DFT results

crystal & space group & functional & result & experiment \\
\hline
MnFeAs & P-62m & r2SCAN & density 7.26 g cm⁻³; energy above the convex hull of competing phases 91 meV per atom; cohesive energy (E$_{coh}$) 3.79 eV atom⁻¹; Fermi-level density of states 0.40 per eV per atom & - \\
ThSiO4 & P21/c & r2SCAN & density 7.21 g cm⁻³; energy above the convex hull of competing phases 13 meV per atom; cohesive energy (E$_{coh}$) 7.28 eV atom⁻¹ & density = 7.1 g/cm³ (huttonite) \\
barite-type BaSeO$_{4}$ & - & r²SCAN+rVV10 & density 5.02 g cm⁻³; energy above the convex hull of competing phases -155 meV per atom; cohesive energy (E$_{coh}$) 4.65 eV atom⁻¹ & - \\
tetragonal Sr$_{2}$Fe$_{2}$OSe$_{2}$F$_{2}$ & I4/mmm, tetragonal & r2SCAN & density 5.34 g cm⁻³; energy above the convex hull of competing phases 26 meV per atom & - \\
tetragonal NdPt$_{2}$Si$_{2}$ & P4/nmm, tetragonal & r2SCAN & density 11.03 g cm⁻³; energy above the convex hull of competing phases -90 meV per atom; Fermi-level density of states 0.45 per eV per atom & - \\
monoclinic Ti$_{5}$O & C2/c, monoclinic & r2SCAN & density 4.75 g cm⁻³; energy above the convex hull of competing phases 12 meV per atom; cohesive energy (E$_{coh}$) 5.39 eV atom⁻¹; Fermi-level density of states 0.64 per eV per atom & - \\
orthorhombic TlSc$_{4}$S$_{6}$ & Cmcm, orthorhombic & r²SCAN+rVV10 & density 4.20 g cm⁻³; energy above the convex hull of competing phases 80 meV per atom; cohesive energy (E$_{coh}$) 5.36 eV atom⁻¹; Fermi-level density of states 0.26 per eV per atom & - \\
triclinic Ca$_{16}$Mo$_{15}$SiO$_{48}$ & P-1, triclinic & r²SCAN+U & density 5.04 g cm⁻³; energy above the convex hull of competing phases 23 meV per atom & - \\
triclinic Sc$_{4}$Zr$_{3}$O$_{12}$ & P-1, triclinic & r²SCAN+rVV10 & density 4.84 g cm⁻³; energy above the convex hull of competing phases 18 meV per atom; cohesive energy (E$_{coh}$) 7.47 eV atom⁻¹ & - \\
tetragonal Ba$_{5}$In$_{4}$Bi$_{5}$ & P4nc, tetragonal & r²SCAN+rVV10 & density 7.13 g cm⁻³; energy above the convex hull of competing phases 9 meV per atom; cohesive energy (E$_{coh}$) 3.30 eV atom⁻¹; Fermi-level density of states 0.61 per eV per atom & - \\
Zr & Fm-3m & r2SCAN & density 6.49 g cm⁻³; energy above the convex hull of competing phases 70 meV per atom; cohesive energy (E$_{coh}$) 5.62 eV atom⁻¹; Fermi-level density of states 1.43 per eV per atom & Zr (P63/mmc): density = 6490 kg/m³ (343 K); Zr (α, A3, P63/mmc): cohesive energy = 145.5 kcal/mol (heat of sublimation at 298 K) \\
orthorhombic Mo$_{2}$F & Pbcn, orthorhombic & r2SCAN & density 8.30 g cm⁻³; cohesive energy (E$_{coh}$) 4.22 eV atom⁻¹; Fermi-level density of states 0.807 per eV per atom & - \\
CuInTeS & I212121 & r²SCAN+rVV10 & density 5.57 g cm⁻³; energy above the convex hull of competing phases 48 meV per atom; cohesive energy (E$_{coh}$) 3.51 eV atom⁻¹ & - \\
Hf3ZrN2 & Amm2 & r2SCAN & density 11.65 g cm⁻³; energy above the convex hull of competing phases 9 meV per atom; cohesive energy (E$_{coh}$) 7.08 eV atom⁻¹; Fermi-level density of states 0.40 per eV per atom & - \\
monoclinic CuTi$_{15}$S$_{32}$ & Cm, monoclinic & r2SCAN & density 3.17 g cm⁻³; energy above the convex hull of competing phases 53 meV per atom; cohesive energy (E$_{coh}$) 4.88 eV atom⁻¹ & - \\
triclinic Ba$_{5}$InIr$_{4}$O$_{18}$ & P1, triclinic & r2SCAN & density 7.21 g cm⁻³; energy above the convex hull of competing phases 79 meV per atom; cohesive energy (E$_{coh}$) 5.04 eV atom⁻¹ & - \\